First-principles data

At the RPBE//r2SCAN+rVV10 level, the reaction Ba(NMe2)* + F* → Ba vacancy + BaF(NMe2)(g) at a top Ba atom (originally bonded to 7 F) on BaF2(111) (1.48 nm² cell) (remark: not checked against measurements) shows an etch product desorption energy of 3.40 eV.
At the r2SCAN+rVV10 level, the etch step (*N)2(*NH)SiH + HF(g) + HF(g) → (*N)2SiHF···*NH2 + HF(g) (HF adding across the Si-N back bond (to *NH), with a second HF as the proton's relay) on (0001) face of β-Si<sub>3</sub>N<sub>4</sub> carrying 6.0 Si–H and 6.0 NH per nm² (1.50 nm² cell) (remark: charges from the smooth valence density) shows a q<sub>Bader</sub>(reacting Si) at the TS of 2.97 e and a q<sub>Bader</sub>(reacting N) at the TS of -1.78 e.
According to rev-vdW-DF2, SiCl<sub>4</sub> adsorbed at 2.9 CH<sub>2</sub>CHCH<sub>2</sub> nm⁻² precoverage on the Ni-terminated δ-Ni<sub>2</sub>Si(100) surface (axes b<a<c) (1.05 nm² cell) (remark: this method missed its lab check on clean surfaces; it binds differently on the clean surface) has a ΔE<sub>ads</sub> relative to the clean surface (positive = weaker adsorption) of 0.46 eV.
According to HSE06 ΔSCF on r2SCAN+rVV10 geometries, a Cl atom (bonded to Si of the surface; Cl-surface Si 2.11 Å) of reacted Cl2 (split into 2 × Cl (on Si)) on Si0.5Ge0.5(100)-(2×1), with one Cl on each dimer atom (coverage 0.82 per nm²) (remark: not checked against measurements; one random arrangement of the alloy; other products may be lower) has a Cl 2p3/2 binding energy shift relative to Cl bonded to Cl in gas-phase Cl<sub>2</sub> of -3.16 eV.
According to HISS, N in an interstitial position in monoclinic ZrO<sub>2</sub> (net spin 0 μB at charge +1 and 1 μB at charge 0, in a metastable form at charge +1) (remark: a lower electronic state was found; one charge is never the lowest (negative U); the carrier changes its orbital on the way; one vibration describes it poorly; from an extrapolated curve; such barriers missed their lab check, and real ones can be far lower) has a classical electron trapping barrier from configuration-coordinate potential energy curves, defect charge +1 before capture of 0.41 eV.
At the r2SCAN on HSE06 geometries level, Ga-site Rh in wurtzite GaN (P6<sub>3</sub>mc) (charge 0, spin 1, about C3v symmetry, nucleus: N with 3 Ga at 1.96 Å and 1 Rh at 1.99 Å, 1.99 Å from the atom with the most spin) (remark: in a test radical the isotropic part was over 25% off the all-electron value) shows a ¹⁴N isotropic hyperfine coupling constant of -0.13 MHz and a dipolar hyperfine coupling T of ¹⁴N (A∥ = A<sub>iso</sub> + 2T) of -1.32 MHz.
At the TASK level, Hf on Si's site near the interface of monoclinic HfO2(001) on amorphous SiO2 (0.9 Å into the amorphous SiO2 from interface 2, at a site bonded to 4 O) (remark: one site in one model; one charge is only metastable; the same calculation in HSE06 missed its lab check) shows a trap level E<sub>t</sub>(-1/-2) above E<sub>V</sub> of monoclinic HfO<sub>2</sub> of 6.03 eV.
At the harmonic transition-state theory on r2SCAN+rVV10//rev-vdW-DF2 level, the reaction Al(CH3)2Cl* → Al(CH3)Cl* + CH3* on Al-terminated γ-TiAl(110) precovered with 8.8 Cl per nm² (1.37 nm² cell) (remark: the same calculation in rev-vdW-DF2 missed its lab check on clean surfaces' barriers; the surface itself rearranges; the layer rearranges into a lower form than its reference; an adsorbed state may be short-lived; the layer has a lower arrangement that the search missed; the barrier may be far too high, as the path may not begin at the reactant's lowest pose; the saddle has no imaginary mode on a rigid slab; counts from the reactant's rearranged layer; the top may be too high, as its layer is in a higher form than the reactant's; the search may have missed a lower arrangement of the layer; may include a further rebuilding of the surface; the layer is metastable; the saddle is mainly another motion than the bond's breaking; the slab's lower magnetic state isn't used; may be too fast, as any rise to the separated fragments isn't counted) shows a log10 of the forward rate constant in s⁻¹ at 200 °C of -6.9, a log10 of the forward rate constant in s⁻¹ at 300 °C of -4.1 and a log10 of the forward rate constant in s⁻¹ at 400 °C of -2.0.
According to rev-vdW-DF2, a single Au adatom on clean RuO<sub>2</sub>(110) (remark: the same calculation in r2SCAN+rVV10 missed its lab check on metal adatoms) has an E<sub>ad</sub>, free-atom reference (negative for exothermic adsorption) of -1.845 eV.
According to r2SCAN+rVV10, Fe on Mo's site beside a vacancy of Te in free-standing monolayer 2H-MoTe2 has an equilibrium charge state at midgap of 0.00 e.
According to DFT (r2SCAN), an In atom (bonded to 6 O; 2.61 Å from the defect) at two interstitial H from a split H2 (charge 0; as one H on metal and a hydroxyl; the metals nearest to either H are Zn at 1.7 Å, Zn at 2.0 Å, In at 2.5 Å, In at 2.6 Å and In at 2.6 Å) in non-crystalline In–Ga–Zn oxide with [In]:[Ga]:[Zn] = 5:1:3 (remark: not checked against measurements; a learned potential made the glass; with the core hole its sign may differ) has a ΔE<sub>B</sub>(In 1s, initial state) with respect to the pristine-film In average of 0.39 eV and a change in the atom's initial-state In 1s binding energy on introducing the defect of 0.15 eV.
At the optB88-vdW//rev-vdW-DF2 level, Al(CH<sub>3</sub>)F on the (111) surface of platinum (remark: the same calculation in rev-vdW-DF2 missed its lab check; a bond is so stretched that an adsorbate may be little more than its pieces; some starts fell apart, so it may be short-lived) shows a formation energy relative to Al(s), CH<sub>4</sub>(g), HF(g) and H<sub>2</sub>(g) of -3.30 eV.